Relaxed structures from a DFT study of these cases:
- a P vacancy with added F near the interface of pseudomorphic In0.5Ga0.5As on InP(001)
- a P vacancy near the interface of pseudomorphic In0.5Ga0.5As on InP(001)

They can include metastable forms and reference structures, such as a clean host or a free molecule. Learned potentials proposed many of the starting structures, and made any amorphous part.

A periodic cell (As56FGa24In72P39, charge -1, net moment 1 μB), relaxed in r2SCAN:
192
Lattice="11.8138 0 0 0 11.8138 0 0 0 35.5036" pbc="T T T"
As 4.376 1.558 0.758
As 10.281 1.557 0.759
As 1.535 4.324 0.76
As 7.44 4.324 0.757
As 4.375 7.463 0.758
As 10.283 7.465 0.757
As 1.533 10.23 0.755
As 7.442 10.233 0.76
Ga 2.954 2.945 2.237
Ga 8.86 2.945 2.235
In 0 5.897 2.201
In 5.907 5.896 2.201
Ga 2.952 8.851 2.234
Ga 8.861 8.852 2.236
In 0 11.802 2.2
In 5.907 11.804 2.202
As 1.595 1.457 3.686
As 7.503 1.458 3.686
As 4.298 4.445 3.688
As 10.205 4.444 3.685
As 1.596 7.364 3.686
As 7.502 7.364 3.686
As 4.298 10.351 3.685
As 10.205 10.352 3.687
In 5.9 2.953 5.145
In 11.806 2.954 5.145
In 5.897 8.859 5.145
In 11.806 8.86 5.144
Ga 2.945 0.001 5.168
Ga 8.852 0.001 5.17
Ga 2.945 5.909 5.171
Ga 8.852 5.907 5.168
As 4.304 1.483 6.623
As 10.21 1.485 6.625
As 1.572 4.439 6.626
As 7.481 4.438 6.623
As 4.302 7.392 6.628
As 10.21 7.39 6.623
As 1.573 10.346 6.622
As 7.479 10.345 6.624
In 5.89 0.01 8.11
In 11.799 0.01 8.108
Ga 2.938 2.964 8.088
Ga 8.843 2.966 8.091
In 5.892 5.915 8.108
In 11.797 5.92 8.111
Ga 2.933 8.874 8.091
Ga 8.843 8.87 8.087
As 1.575 1.504 9.562
As 7.479 1.505 9.564
As 4.289 4.436 9.561
As 10.193 4.44 9.565
As 1.567 7.418 9.568
As 7.48 7.409 9.561
As 4.285 10.347 9.566
As 10.194 10.345 9.559
Ga 2.927 0.023 11.034
Ga 8.837 0.019 11.025
In 11.794 2.976 11.048
Ga 2.929 5.93 11.021
Ga 8.834 5.929 11.032
In 5.88 8.876 11.047
In 5.881 2.972 11.055
In 11.78 8.886 11.061
As 4.284 1.49 12.512
As 10.198 1.485 12.494
As 1.562 4.482 12.496
As 7.46 4.479 12.506
As 4.288 7.387 12.499
As 10.182 7.395 12.513
As 1.555 10.387 12.509
As 7.463 10.38 12.494
Ga 8.836 2.984 13.936
Ga 2.916 8.879 13.944
In 5.874 0.018 14.008
In 11.788 0.048 14.023
Ga 2.921 3 13.955
In 5.871 5.937 14.026
In 11.793 5.948 14.01
Ga 8.803 8.887 13.961
As 7.474 1.545 15.418
As 10.184 4.436 15.421
As 4.265 10.323 15.429
As 10.181 10.331 15.422
As 1.564 1.581 15.452
As 4.26 4.445 15.467
As 1.58 7.443 15.451
As 7.435 7.464 15.474
Ga 8.824 0.029 16.842
Ga 2.918 0.034 16.851
In 5.879 2.985 16.942
Ga 2.913 5.945 16.945
Ga 8.841 5.95 16.858
In 11.789 8.908 16.947
In 11.801 3.062 16.98
In 5.774 8.86 17.019
As 4.328 1.406 18.341
As 10.234 1.435 18.305
As 7.42 4.58 18.342
As 1.54 10.469 18.34
As 7.396 10.464 18.311
As 10.277 7.297 18.352
As 1.453 4.665 18.468
As 4.183 7.37 18.519
In 8.839 8.898 19.85
In 5.879 0.015 19.943
In 11.776 0.044 19.89
In 2.904 2.99 19.894
In 8.854 2.999 19.894
In 5.875 5.963 19.95
In 0.014 6.142 20.225
In 2.618 8.87 20.212
P 10.357 10.314 21.329
P 7.442 1.447 21.372
P 1.485 1.469 21.388
P 4.574 4.273 21.367
P 10.362 4.397 21.416
P 7.416 7.397 21.387
P 4.445 10.307 21.39
F 1.932 6.188 21.461
In 0.256 8.626 22.279
In 8.908 11.755 22.832
In 0.01 2.906 22.875
In 6.01 2.854 22.901
In 8.906 5.904 22.875
In 5.931 8.851 22.851
In 2.971 11.773 22.868
In 3.193 5.558 23.019
P 10.506 7.419 24.17
P 1.436 10.184 24.164
P 10.354 1.419 24.342
P 7.425 4.411 24.349
P 4.449 7.342 24.317
P 7.426 10.298 24.334
P 4.458 1.43 24.354
P 1.489 4.328 24.409
In 2.922 8.836 25.741
In 8.976 8.797 25.714
In 0.041 11.685 25.716
In 8.896 2.917 25.813
In 0.007 5.921 25.761
In 5.938 5.879 25.815
In 5.939 11.759 25.809
In 2.983 2.863 25.867
P 7.451 7.361 27.241
P 1.477 1.363 27.269
P 7.406 1.439 27.286
P 4.458 4.397 27.294
P 10.379 4.411 27.266
P 1.499 7.351 27.274
P 4.436 10.275 27.253
P 10.37 10.287 27.267
In 0.027 2.9 28.723
In 8.887 5.871 28.743
In 5.943 8.817 28.717
In 8.892 11.769 28.741
In 5.934 2.917 28.762
In 2.972 5.877 28.754
In 0.024 8.821 28.75
In 2.979 11.748 28.755
P 4.439 1.444 30.23
P 10.352 1.452 30.226
P 1.497 4.379 30.221
P 7.413 4.395 30.236
P 4.455 7.364 30.224
P 10.349 7.358 30.235
P 1.5 10.286 30.247
P 7.405 10.294 30.221
In 2.969 2.92 31.725
In 8.882 2.922 31.727
In 0.017 5.868 31.683
In 5.925 5.879 31.688
In 2.979 8.824 31.732
In 8.874 8.83 31.725
In 0.018 11.785 31.689
In 5.926 11.779 31.684
P 1.481 1.43 33.195
P 7.389 1.428 33.19
P 4.447 4.428 33.19
P 10.355 4.428 33.196
P 1.483 7.329 33.19
P 7.388 7.338 33.195
P 4.45 10.337 33.196
P 10.352 10.337 33.191
In 5.917 2.93 34.646
In 0.011 8.836 34.643
In 0.011 2.931 34.651
In 2.964 5.882 34.701
In 8.871 5.886 34.701
In 5.918 8.839 34.652
In 2.965 11.793 34.701
In 8.87 11.792 34.7

A periodic cell (As56FGa24In72P39, charge -2), relaxed in r2SCAN:
192
Lattice="11.8138 0 0 0 11.8138 0 0 0 35.5036" pbc="T T T"
As 4.372 1.571 0.757
As 10.278 1.568 0.757
As 1.532 4.338 0.756
As 7.436 4.336 0.756
As 4.372 7.475 0.757
As 10.28 7.477 0.755
As 1.529 10.243 0.756
As 7.439 10.245 0.756
In 5.903 0.001 2.199
In 11.809 0 2.2
Ga 2.949 2.957 2.234
Ga 8.855 2.955 2.234
In 5.902 5.907 2.201
In 11.81 5.908 2.199
Ga 2.948 8.862 2.234
Ga 8.856 8.863 2.233
As 1.589 1.472 3.683
As 7.496 1.469 3.684
As 4.291 4.457 3.687
As 10.2 4.456 3.683
As 1.589 7.376 3.685
As 7.496 7.377 3.683
As 4.292 10.363 3.683
As 10.198 10.363 3.685
In 5.892 2.963 5.146
In 11.799 2.965 5.146
In 5.89 8.87 5.146
In 11.798 8.871 5.146
Ga 2.938 0.014 5.166
Ga 8.844 0.013 5.171
Ga 2.937 5.92 5.172
Ga 8.844 5.919 5.166
As 4.295 1.494 6.622
As 10.202 1.496 6.624
As 1.563 4.453 6.626
As 7.472 4.452 6.62
As 4.293 7.404 6.626
As 10.2 7.401 6.62
As 1.564 10.362 6.617
As 7.469 10.358 6.623
In 5.879 0.021 8.116
In 11.79 0.022 8.111
Ga 2.928 2.975 8.09
Ga 8.833 2.978 8.091
In 5.882 5.926 8.11
In 11.785 5.932 8.116
Ga 2.921 8.889 8.09
Ga 8.833 8.881 8.089
As 1.563 1.516 9.562
As 7.467 1.52 9.561
As 4.278 4.448 9.559
As 10.181 4.45 9.564
As 1.552 7.438 9.561
As 7.468 7.422 9.561
As 4.273 10.358 9.566
As 10.184 10.355 9.557
Ga 2.914 0.035 11.042
Ga 8.825 0.03 11.024
Ga 2.912 5.945 11.016
Ga 8.821 5.939 11.038
In 5.869 2.984 11.061
In 11.781 2.988 11.056
In 5.864 8.885 11.056
In 11.768 8.9 11.07
As 4.268 1.506 12.513
As 10.185 1.492 12.493
As 1.547 4.502 12.49
As 7.445 4.491 12.51
As 4.265 7.395 12.495
As 10.173 7.402 12.511
As 1.54 10.403 12.515
As 7.451 10.394 12.488
Ga 8.826 2.993 13.943
In 5.86 0.03 14.01
In 11.775 0.067 14.042
Ga 2.9 3.02 13.96
In 5.838 5.942 14.032
In 11.781 5.958 14.024
Ga 2.896 8.885 13.955
Ga 8.787 8.895 13.957
As 7.458 1.557 15.417
As 10.172 4.442 15.426
As 4.248 10.339 15.419
As 10.169 10.331 15.416
As 1.541 1.619 15.459
As 4.229 4.458 15.483
As 1.564 7.45 15.464
As 7.407 7.475 15.452
Ga 2.877 0.04 16.84
Ga 8.817 0.035 16.835
Ga 8.808 5.963 16.841
In 5.853 2.989 16.951
In 11.8 3.108 17.028
Ga 2.895 5.967 16.996
In 5.752 8.864 17.009
In 11.758 8.903 16.972
As 4.305 1.397 18.339
As 10.232 1.43 18.295
As 7.402 4.58 18.335
As 10.253 7.251 18.338
As 1.558 10.445 18.333
As 7.382 10.468 18.29
As 4.168 7.419 18.534
As 1.421 4.721 18.55
In 8.821 8.879 19.816
In 5.87 0.005 19.941
In 11.782 0.017 19.869
In 2.887 2.989 19.898
In 8.817 2.964 19.882
In 5.843 5.968 19.941
In 2.605 8.884 20.333
In 11.753 6.227 20.352
P 10.35 10.287 21.298
P 1.48 1.446 21.384
P 7.441 1.409 21.374
P 4.595 4.236 21.363
P 10.309 4.342 21.391
F 2.586 6.68 21.376
P 7.413 7.382 21.381
P 4.479 10.313 21.416
In 0.285 8.576 22.144
In 11.805 2.896 22.844
In 8.931 11.73 22.824
In 6.023 2.826 22.9
In 8.913 5.886 22.865
In 5.963 8.851 22.863
In 2.962 11.749 22.876
In 3.286 5.61 23.004
P 10.504 7.436 24.147
P 1.419 10.157 24.159
P 10.37 1.405 24.345
P 1.495 4.384 24.323
P 4.449 1.428 24.355
P 7.425 4.401 24.353
P 4.506 7.358 24.372
P 7.446 10.303 24.354
In 0.006 5.938 25.722
In 8.996 8.79 25.715
In 2.924 8.85 25.736
In 0.069 11.677 25.716
In 2.97 2.908 25.813
In 8.909 2.912 25.799
In 5.973 5.876 25.84
In 5.941 11.766 25.805
P 1.488 1.398 27.251
P 7.411 1.446 27.286
P 4.453 4.402 27.291
P 10.393 4.418 27.251
P 1.5 7.351 27.267
P 7.473 7.37 27.264
P 4.443 10.283 27.26
P 10.377 10.297 27.274
In 0.034 2.913 28.712
In 2.972 5.886 28.744
In 8.909 5.871 28.74
In 0.032 8.827 28.741
In 5.949 8.825 28.716
In 2.983 11.774 28.735
In 8.896 11.776 28.734
In 5.933 2.922 28.751
P 4.441 1.455 30.233
P 10.355 1.464 30.223
P 1.499 4.39 30.224
P 7.416 4.402 30.23
P 4.454 7.372 30.224
P 10.36 7.366 30.24
P 1.506 10.304 30.235
P 7.409 10.304 30.226
In 2.97 2.931 31.721
In 8.882 2.93 31.719
In 0.023 5.877 31.685
In 5.928 5.887 31.679
In 2.98 8.839 31.721
In 8.878 8.837 31.72
In 0.02 11.794 31.678
In 5.928 11.789 31.681
P 1.48 1.44 33.194
P 7.389 1.439 33.19
P 4.448 4.44 33.188
P 10.353 4.438 33.195
P 1.486 7.345 33.19
P 7.388 7.347 33.194
P 4.449 10.348 33.196
P 10.354 10.348 33.189
In 0.008 2.94 34.648
In 5.916 2.941 34.643
In 0.01 8.847 34.64
In 5.916 8.848 34.648
In 2.965 5.895 34.696
In 8.869 5.896 34.698
In 2.962 11.803 34.698
In 8.87 11.802 34.695

A periodic cell (As56FGa24In72P39, charge -2), relaxed in r2SCAN:
192
Lattice="11.8138 0 0 0 11.8138 0 0 0 35.5036" pbc="T T T"
As 4.367 1.565 0.758
As 10.272 1.562 0.757
As 1.526 4.331 0.758
As 7.431 4.331 0.756
As 4.366 7.469 0.756
As 10.274 7.472 0.758
As 1.524 10.237 0.755
As 7.433 10.239 0.758
Ga 2.945 2.953 2.236
Ga 8.851 2.951 2.234
In 5.897 5.903 2.201
In 11.806 5.904 2.2
Ga 2.943 8.858 2.233
Ga 8.851 8.859 2.235
In 5.899 11.811 2.201
In 11.805 11.81 2.2
As 1.585 1.467 3.684
As 7.493 1.466 3.685
As 4.288 4.453 3.687
As 10.196 4.452 3.684
As 1.586 7.373 3.685
As 7.491 7.373 3.684
As 4.288 10.358 3.683
As 10.195 10.359 3.686
In 5.89 2.961 5.146
In 11.797 2.963 5.147
In 5.888 8.868 5.146
In 11.797 8.869 5.146
Ga 2.936 0.011 5.166
Ga 8.843 0.01 5.171
Ga 2.935 5.918 5.173
Ga 8.842 5.916 5.167
As 4.293 1.491 6.622
As 10.201 1.494 6.625
As 7.471 4.449 6.621
As 1.561 4.45 6.626
As 4.292 7.402 6.627
As 10.198 7.399 6.62
As 1.563 10.359 6.619
As 7.468 10.356 6.623
In 5.88 0.02 8.115
In 11.79 0.021 8.113
Ga 2.928 2.974 8.09
Ga 8.834 2.976 8.092
In 5.882 5.925 8.112
In 11.785 5.931 8.116
Ga 2.922 8.887 8.091
Ga 8.833 8.88 8.089
As 1.565 1.516 9.563
As 7.468 1.519 9.561
As 4.279 4.447 9.56
As 10.182 4.449 9.565
As 1.553 7.436 9.562
As 7.47 7.421 9.562
As 4.274 10.357 9.565
As 10.185 10.354 9.557
Ga 2.917 0.035 11.041
Ga 8.828 0.031 11.024
Ga 2.915 5.946 11.018
Ga 8.823 5.939 11.038
In 5.87 2.983 11.061
In 11.784 2.99 11.057
In 5.868 8.887 11.056
In 11.77 8.9 11.07
As 4.273 1.503 12.514
As 10.188 1.493 12.492
As 1.552 4.503 12.492
As 7.446 4.492 12.508
As 4.269 7.397 12.495
As 10.175 7.404 12.511
As 1.544 10.402 12.515
As 7.454 10.395 12.49
Ga 8.828 2.995 13.939
In 5.864 0.029 14.015
In 11.78 0.068 14.038
Ga 2.909 3.021 13.96
In 5.845 5.947 14.033
In 11.788 5.963 14.024
Ga 2.903 8.888 13.957
Ga 8.791 8.898 13.96
As 7.463 1.56 15.417
As 10.173 4.446 15.419
As 4.254 10.337 15.428
As 10.176 10.336 15.417
As 1.549 1.616 15.453
As 4.238 4.462 15.48
As 1.571 7.455 15.465
As 7.41 7.481 15.457
Ga 8.821 0.037 16.835
Ga 2.892 0.051 16.844
Ga 8.823 5.976 16.839
In 5.864 2.998 16.951
In 11.804 3.108 17.009
Ga 2.893 5.959 16.994
In 5.753 8.864 17.028
In 11.769 8.913 16.972
As 4.313 1.414 18.341
As 10.237 1.44 18.289
As 7.42 4.588 18.333
As 10.274 7.256 18.339
As 1.562 10.464 18.334
As 7.391 10.472 18.296
As 1.405 4.722 18.533
As 4.168 7.403 18.547
In 8.843 8.885 19.815
In 5.895 0.036 19.938
In 11.787 0.04 19.868
In 2.887 3.014 19.892
In 8.849 2.99 19.886
In 5.867 5.97 19.944
In 2.609 8.906 20.311
In 11.781 6.239 20.38
P 10.361 10.306 21.299
P 7.465 1.435 21.375
P 1.489 1.462 21.383
P 4.604 4.245 21.363
P 10.338 4.362 21.413
F 2.156 6.242 21.372
P 7.427 7.392 21.382
P 4.496 10.34 21.394
In 0.247 8.556 22.159
In 5.957 8.861 22.844
In 8.93 11.735 22.825
In 6.026 2.83 22.901
In 0 2.892 22.863
In 8.914 5.893 22.877
In 2.968 11.752 22.863
In 3.234 5.557 23.005
P 1.414 10.154 24.136
P 10.492 7.432 24.179
P 4.467 7.351 24.317
P 7.442 10.298 24.35
P 4.45 1.426 24.354
P 10.362 1.404 24.352
P 1.486 4.347 24.379
P 7.421 4.404 24.355
In 11.808 5.927 25.743
In 2.912 8.841 25.718
In 8.974 8.781 25.73
In 0.056 11.661 25.706
In 2.971 2.876 25.843
In 8.898 2.909 25.805
In 5.939 5.878 25.812
In 5.936 11.758 25.8
P 4.43 10.272 27.25
P 1.474 1.369 27.26
P 7.401 1.439 27.287
P 4.448 4.399 27.292
P 10.38 4.408 27.264
P 1.497 7.35 27.268
P 7.439 7.358 27.259
P 10.367 10.29 27.276
In 0.024 2.898 28.715
In 2.964 5.88 28.746
In 8.887 5.866 28.738
In 0.023 8.82 28.742
In 5.93 8.818 28.717
In 2.976 11.754 28.741
In 8.888 11.771 28.735
In 5.927 2.919 28.752
P 4.433 1.447 30.229
P 10.346 1.455 30.228
P 1.49 4.381 30.222
P 7.406 4.395 30.235
P 4.442 7.365 30.229
P 10.346 7.358 30.235
P 1.496 10.291 30.243
P 7.398 10.297 30.222
In 2.963 2.923 31.719
In 8.875 2.924 31.723
In 0.011 5.87 31.68
In 5.919 5.881 31.683
In 2.97 8.829 31.729
In 8.868 8.832 31.718
In 0.012 11.787 31.682
In 5.92 11.783 31.68
P 1.474 1.434 33.194
P 7.381 1.432 33.191
P 4.439 4.432 33.189
P 10.347 4.432 33.196
P 1.474 7.334 33.191
P 7.381 7.342 33.194
P 4.442 10.342 33.197
P 10.345 10.34 33.19
In 0.003 2.935 34.648
In 5.909 2.935 34.644
In 0.002 8.841 34.641
In 5.91 8.844 34.649
In 2.957 5.888 34.697
In 8.863 5.891 34.699
In 2.957 11.799 34.699
In 8.863 11.796 34.696

A periodic cell (As56FGa24In72P39, charge -2), relaxed in r2SCAN:
192
Lattice="11.8138 0 0 0 11.8138 0 0 0 35.5036" pbc="T T T"
As 4.366 1.558 0.761
As 10.273 1.558 0.763
As 1.525 4.324 0.762
As 7.432 4.325 0.761
As 4.368 7.467 0.764
As 10.274 7.464 0.761
As 1.527 10.231 0.761
As 7.432 10.232 0.762
Ga 2.945 2.946 2.234
Ga 8.852 2.946 2.235
In 5.899 5.898 2.199
In 11.806 5.897 2.199
Ga 2.946 8.854 2.236
Ga 8.853 8.852 2.234
In 5.899 11.805 2.198
In 11.807 11.804 2.199
As 1.586 1.46 3.684
As 7.494 1.459 3.685
As 4.289 4.448 3.685
As 10.196 4.446 3.685
As 1.587 7.366 3.684
As 7.493 7.367 3.683
As 4.291 10.355 3.685
As 10.197 10.354 3.684
In 5.891 2.956 5.139
In 11.798 2.956 5.141
In 5.891 8.863 5.141
In 11.798 8.862 5.139
Ga 2.938 0.006 5.163
Ga 8.845 0.004 5.166
Ga 2.936 5.911 5.167
Ga 8.843 5.911 5.163
As 4.295 1.489 6.617
As 10.203 1.488 6.62
As 1.563 4.443 6.62
As 7.471 4.443 6.615
As 4.294 7.396 6.62
As 10.199 7.395 6.615
As 7.472 10.349 6.619
As 1.565 10.352 6.613
In 5.882 0.015 8.102
In 11.792 0.013 8.103
Ga 2.929 2.97 8.083
Ga 8.835 2.971 8.08
In 5.882 5.92 8.102
In 11.784 5.923 8.102
Ga 2.926 8.882 8.079
Ga 8.836 8.874 8.082
As 7.471 1.513 9.548
As 1.553 7.429 9.544
As 1.567 1.509 9.553
As 4.278 4.444 9.553
As 10.183 4.444 9.555
As 7.472 7.415 9.553
As 10.189 10.347 9.552
As 4.277 10.353 9.553
Ga 2.923 0.029 11.025
Ga 8.832 0.031 11.008
In 5.877 2.981 11.044
In 11.782 2.978 11.041
Ga 2.909 5.946 11.001
Ga 8.823 5.932 11.025
In 5.873 8.885 11.039
In 11.78 8.891 11.057
As 4.281 1.497 12.495
As 10.187 1.489 12.483
As 1.545 4.5 12.472
As 7.451 4.483 12.499
As 4.263 7.403 12.473
As 10.184 7.392 12.496
As 1.549 10.4 12.501
As 7.46 10.394 12.47
Ga 2.914 3.022 13.92
Ga 8.829 2.987 13.939
Ga 2.911 8.896 13.94
Ga 8.813 8.905 13.926
In 5.883 0.036 13.998
In 11.779 0.058 14.021
In 5.834 5.944 13.994
In 11.764 5.928 14.019
As 1.534 1.644 15.411
As 7.473 1.551 15.426
As 4.25 4.44 15.445
As 10.159 4.42 15.444
As 1.564 7.443 15.422
As 7.427 7.469 15.39
As 10.177 10.335 15.409
As 4.267 10.354 15.414
Ga 2.917 0.134 16.775
Ga 8.785 5.967 16.835
Ga 8.839 0.037 16.858
Ga 2.85 5.91 16.909
In 5.857 8.894 16.947
In 11.75 8.859 16.939
In 5.871 2.997 16.952
In 11.777 3.057 17.047
As 1.49 10.578 18.185
As 10.21 7.265 18.314
As 7.42 10.476 18.333
As 4.306 1.444 18.356
As 10.264 1.362 18.369
As 7.406 4.572 18.36
As 4.317 7.28 18.373
As 1.412 4.702 18.502
In 3.17 9.246 19.653
In 5.947 0.108 19.944
In 2.883 3.039 19.939
In 8.857 2.974 19.903
In 8.874 8.895 19.891
In 5.847 5.895 20.034
In 11.773 11.716 20.02
In 11.775 6.279 20.262
F 1.596 9.255 21.041
P 1.468 1.453 21.391
P 7.381 1.55 21.433
P 10.363 4.372 21.375
P 7.414 7.372 21.39
P 4.576 10.374 21.412
P 4.275 4.529 21.504
P 10.427 10.135 21.476
In 0.445 8.15 22.544
In 8.914 11.738 22.787
In 0 2.921 22.893
In 5.81 2.983 22.891
In 8.882 5.825 22.86
In 2.689 6.212 22.931
In 5.957 8.802 22.905
In 2.899 11.701 22.852
P 1.423 10.13 24.221
P 4.404 1.397 24.328
P 10.348 1.399 24.334
P 10.41 7.305 24.276
P 7.432 10.317 24.337
P 1.506 4.371 24.367
P 7.38 4.378 24.356
P 4.501 7.349 24.405
In 8.945 8.803 25.741
In 0.057 11.686 25.719
In 2.957 2.883 25.813
In 8.874 2.883 25.793
In 11.803 5.822 25.803
In 5.958 5.874 25.845
In 2.975 8.856 25.78
In 5.921 11.771 25.792
P 1.475 1.383 27.276
P 7.389 1.428 27.296
P 4.444 4.382 27.292
P 10.335 4.361 27.308
P 1.492 7.335 27.265
P 7.456 7.358 27.293
P 4.452 10.306 27.302
P 10.37 10.289 27.275
In 0.015 2.88 28.74
In 2.958 5.869 28.741
In 0.026 8.806 28.736
In 5.94 8.818 28.738
In 8.882 11.759 28.739
In 5.917 2.914 28.759
In 8.889 5.864 28.772
In 2.967 11.77 28.763
P 10.337 1.436 30.246
P 1.487 4.375 30.232
P 4.439 7.355 30.231
P 1.491 10.284 30.247
P 7.404 10.293 30.245
P 4.432 1.45 30.253
P 7.397 4.387 30.251
P 10.356 7.357 30.253
In 2.959 2.924 31.731
In 8.87 2.916 31.73
In 0.019 5.866 31.691
In 5.912 5.876 31.69
In 2.969 8.822 31.726
In 8.875 8.825 31.731
In 0.01 11.772 31.692
In 5.919 11.779 31.69
P 1.471 1.426 33.201
P 7.38 1.427 33.205
P 4.437 4.43 33.204
P 10.347 4.426 33.201
P 1.48 7.33 33.203
P 7.38 7.334 33.201
P 4.44 10.333 33.201
P 10.347 10.332 33.207
In 0.002 2.929 34.649
In 5.908 2.931 34.649
In 0.006 8.833 34.648
In 5.91 8.837 34.649
In 2.958 5.885 34.706
In 8.863 5.884 34.699
In 2.956 11.791 34.699
In 8.864 11.791 34.703

A periodic cell (As56FGa24In72P39, charge +2), relaxed in HSE06:
192
Lattice="11.8138 0 0 0 11.8138 0 0 0 35.5036" pbc="T T T"
As 4.374 1.557 0.753
As 10.281 1.557 0.753
As 1.528 4.334 0.753
As 7.435 4.334 0.752
As 4.374 7.464 0.752
As 10.281 7.464 0.753
As 1.528 10.24 0.751
As 7.435 10.241 0.753
Ga 2.953 2.949 2.228
Ga 8.86 2.949 2.227
In 0 5.902 2.196
In 5.907 5.902 2.195
Ga 2.953 8.856 2.227
Ga 8.86 8.856 2.227
In 0 11.809 2.195
In 5.907 11.81 2.195
As 1.595 1.46 3.675
As 7.503 1.459 3.675
As 4.307 4.446 3.675
As 10.214 4.446 3.675
As 1.596 7.366 3.675
As 7.502 7.366 3.675
As 4.307 10.353 3.675
As 10.214 10.353 3.675
In 0 2.957 5.125
In 5.907 2.956 5.124
In 0 8.863 5.124
In 5.907 8.863 5.124
Ga 2.953 0.003 5.15
Ga 8.86 0.003 5.151
Ga 2.953 5.91 5.152
Ga 8.86 5.909 5.151
As 4.32 1.485 6.608
As 10.227 1.485 6.608
As 1.582 4.436 6.61
As 7.489 4.434 6.607
As 4.319 7.392 6.608
As 10.227 7.392 6.607
As 1.582 10.342 6.607
As 7.488 10.342 6.609
In 0 0.009 8.074
In 5.906 0.01 8.076
Ga 2.953 2.964 8.06
Ga 8.859 2.963 8.061
In 5.906 5.916 8.073
In 11.812 5.918 8.077
Ga 2.953 8.872 8.06
Ga 8.86 8.87 8.06
As 1.59 1.495 9.54
As 7.496 1.496 9.543
As 4.314 4.438 9.542
As 10.217 4.438 9.542
As 1.588 7.407 9.543
As 7.497 7.401 9.54
As 4.311 10.346 9.543
As 10.219 10.345 9.541
Ga 2.953 0.02 10.991
Ga 8.861 0.017 10.99
In 5.908 2.97 11.008
In 11.812 2.968 11.001
Ga 2.952 5.926 10.985
Ga 8.856 5.922 10.991
In 0 8.883 11.008
In 5.908 8.876 11
As 4.319 1.486 12.48
As 10.226 1.486 12.477
As 1.582 4.464 12.468
As 7.49 4.461 12.483
As 4.321 7.391 12.472
As 10.225 7.391 12.473
As 1.578 10.382 12.482
As 7.49 10.368 12.473
Ga 2.952 2.987 13.897
Ga 8.861 2.973 13.909
In 11.804 5.918 13.948
Ga 2.957 8.89 13.889
Ga 8.862 8.885 13.897
In -0.001 0.039 13.969
In 5.912 0.024 13.954
In 5.898 5.926 13.958
As 7.504 1.528 15.413
As 1.583 1.574 15.42
As 4.302 4.424 15.422
As 10.219 4.423 15.421
As 1.597 7.432 15.387
As 7.512 7.424 15.403
As 4.305 10.335 15.404
As 10.212 10.336 15.407
Ga 8.863 0.028 16.833
Ga 2.962 0.066 16.793
Ga 2.925 5.932 16.814
Ga 8.854 5.916 16.835
In 0.005 3.02 16.949
In 5.908 2.975 16.899
In 5.926 8.888 16.867
In 11.808 8.863 16.859
As 4.362 1.41 18.339
As 10.28 1.406 18.342
As 7.447 4.537 18.345
As 4.399 7.258 18.326
As 10.254 7.342 18.327
As 1.488 10.506 18.276
As 7.431 10.465 18.328
As 1.549 4.619 18.422
In 3.256 9.181 19.572
In 5.929 0.054 19.934
In 2.93 2.948 19.897
In 8.866 2.968 19.892
In 8.823 8.887 19.873
In 11.803 0.035 19.953
In 5.949 5.921 19.967
In 11.681 5.92 19.951
P 1.477 1.493 21.406
P 7.411 1.497 21.406
P 4.475 4.372 21.378
P 10.335 4.401 21.447
F 0.722 7.39 21.411
P 7.41 7.402 21.408
P 4.471 10.339 21.426
P 10.334 10.312 21.361
In 5.933 2.896 22.924
In 11.807 2.911 22.904
In 8.829 5.871 22.896
In 5.947 8.84 22.892
In 11.676 8.837 22.899
In 2.935 11.806 22.871
In 8.866 11.794 22.875
In 3.242 5.587 23.177
P 1.483 10.243 24.279
P 4.419 1.435 24.358
P 10.338 1.438 24.359
P 1.446 4.382 24.403
P 7.377 4.401 24.376
P 10.321 7.315 24.37
P 4.458 7.393 24.383
P 7.394 10.326 24.356
In 8.86 8.843 25.85
In 0.004 11.744 25.807
In 2.962 2.885 25.89
In 8.866 2.918 25.855
In -0.001 5.897 25.895
In 5.935 5.874 25.891
In 2.93 8.837 25.869
In 5.909 11.787 25.852
P 1.46 1.408 27.296
P 7.381 1.449 27.307
P 4.427 4.403 27.313
P 10.337 4.398 27.313
P 1.479 7.362 27.331
P 7.396 7.368 27.319
P 4.428 10.31 27.3
P 10.344 10.308 27.301
In 0 2.912 28.791
In 5.912 2.926 28.801
In 2.958 5.877 28.815
In 8.867 5.879 28.809
In 5.903 8.84 28.8
In 11.809 8.843 28.81
In 2.956 11.78 28.804
In 8.864 11.789 28.793
P 1.478 4.389 30.249
P 7.389 10.309 30.249
P 4.423 1.461 30.252
P 10.33 1.458 30.254
P 7.388 4.401 30.256
P 4.427 7.37 30.258
P 10.332 7.369 30.26
P 1.481 10.308 30.262
In 0.003 5.882 31.72
In 5.91 5.888 31.725
In 0 11.796 31.726
In 5.909 11.795 31.719
In 2.955 2.931 31.76
In 8.862 2.933 31.759
In 2.955 8.84 31.764
In 8.858 8.843 31.761
P 1.47 1.44 33.204
P 7.377 1.439 33.2
P 4.434 4.435 33.2
P 10.341 4.434 33.201
P 1.47 7.342 33.201
P 7.377 7.347 33.204
P 4.436 10.344 33.201
P 10.34 10.342 33.202
In 0.001 2.941 34.661
In 5.908 2.941 34.659
In 2.955 5.893 34.709
In 8.862 5.894 34.709
In 0 8.846 34.658
In 5.907 8.849 34.661
In 2.955 11.801 34.709
In 8.861 11.802 34.709
